| crystal | method | work of separation W_sep [J/m2] | minimum atom–atom distance between film and substrate [Å] | contact potential [eV] |
|---|---|---|---|---|
| tetragonal Sn(100) deposited on hexagonal VB2(10-11) | r2SCAN+rVV10 | 1.61 | 2.36 | -0.718 |